crystal & case & method & remark & result \\
\hline
the reaction CH3NH* → CH3N* + H* on Mo/Si-terminated tetragonal MoSi2(110) & - & RPBE//rev-vdW-DF2 & not checked against measurements & reaction energy for separately adsorbed reactants and products -0.27 eV \\
surface reaction Hf(N(CH3)2)(C5H5)* → Hf(N(CH3)2)* + C5H5* on HfN(100) (Hf/N termination) & - & r2SCAN+rVV10//rev-vdW-DF2 & this method puts whole depositions too far uphill & reaction energy for separately adsorbed reactants and products 1.30 eV \\
reaction Ni(Me-amd)2* → Ni(Me-amd)* + Me-amd* on Al/Ni-terminated NiAl(110) precovered with 4.9 CN per nm² & 1.64 nm² cell, Me-amd: N,N'-dimethylacetamidinate & RPBE//rev-vdW-DF2 & this method puts whole depositions too far uphill & reaction energy for separately adsorbed reactants and products -0.98 eV \\
elementary step AlH(CH3)2I* → AlH(CH3)I* + CH3* over Al/Cu-terminated η2-CuAl(001) with lattice axes ordered b < c < a & - & rev-vdW-DF2 & this method puts whole depositions too far uphill & reaction energy for separately adsorbed reactants and products -0.46 eV \\
reaction Ir(Me-amd)(CO)2* → Ir(CH3NC(CH3)NCH2)(CO)2* + H* on Ir(111) precovered with 23.6 B per nm² & 1.61 nm² cell, Me-amd: N,N'-dimethylacetamidinate & RPBE//rev-vdW-DF2 & this method puts whole depositions too far uphill; the surface itself rearranges; the layer rearranges into a higher form than its reference, and a lower one may exist; the search may have missed a lower arrangement of the layer & reaction energy for separately adsorbed reactants and products -1.98 eV \\
the reaction Si3H8* → SiH3SiHSiH3* + H* on Si-terminated tetragonal WSi2(112) precovered with 12.9 O per nm² & 1.24 nm² cell & rev-vdW-DF2 & not checked against measurements; the surface itself rearranges; it may split as it lands; may include a further rebuilding of the surface & reaction energy for separately adsorbed reactants and products -0.25 eV \\
otherwise bare GaN(10-10) with its in-plane lattice constants changed by +1.5% & reaction H* + H* → H2(g) (recombinative desorption) at two bonded surface atoms (Ga-H and N-H), periodic surface cell, 1.35 nm² & ωB97M-V//r2SCAN+rVV10 & not checked against measurements & ΔE to the non-interacting products (reaction energy) 1.99 eV; ΔE_rxn (adsorbed products, before desorption) 1.82 eV; desorption energy E_des (gaseous product) 0.17 eV \\
breakup of surface-bound SiI2OCH(CH3)2 into surface-bound SiIOCH(CH3)2 and I fragments on (021)-oriented, Si-terminated C49 TiSi2 (crystal axes chosen so that a < c < b) & - & optB88-vdW//rev-vdW-DF2 & not checked against measurements & reaction energy for separately adsorbed reactants and products -0.62 eV \\
reaction HI* + O* → OH* + I* on Al/Cu-terminated θ-CuAl2(101) & - & rev-vdW-DF2 & not checked against measurements & reaction energy for separately adsorbed reactants and products -0.97 eV \\
fluorinated monoclinic ZrO2(-111), with 18.0 F per nm² & ligand transfer F* + SnCl4 → Cl* + SnFCl3, which hands Cl to a top Zr atom (originally bonded to 5 F and 3 O), 1.33 nm² cell & r2SCAN+rVV10 & not checked against measurements; the ligand ends on another atom; the starting site has a lower form; the surface is metastable, as it has a lower form & energy of the separated products relative to the separated reactants 0.66 eV; desorption energy of the product molecule 0.72 eV \\
2×1-reconstructed Si0.5Ge0.5(100) surface, one F per dimer atom & etch step F(g) → F (on its neighbour Si), with none of the surface's bonds parted, though Ge-Si is stretched to 3.0 Å (the first reaction of F• near the Ge-Si back bond of (*Si)2(*SiF)GeF), near the site: one Si atom starts bonded to Si at 2.35, Ge at 2.39, Ge at 2.40, Ge at 2.40 Å, 1.22 nm² cell & r2SCAN+rVV10 & not checked against measurements; its electronic state is in doubt; one random arrangement of the alloy & energy of the product relative to the separated reactants -3.61 eV \\
reaction of adsorbed Al(CH3)3F with adsorbed PtF5 to form adsorbed Al(CH3)2F and Pt(CH3)F5 on Pt(111) & - & rev-vdW-DF2 & this method puts whole depositions too far uphill; a bond is so stretched that an adsorbate may be little more than its pieces & reaction energy for separately adsorbed reactants and products -0.73 eV \\